Computed values

When bismuth substituting for silicon (Bi_Si) in SiO2 (silica) [P6_322, no. 182] (1 in 12) is calculated with MACE-MPA-0 (machine-learned potential), the substitutional energy is 6.78 eV.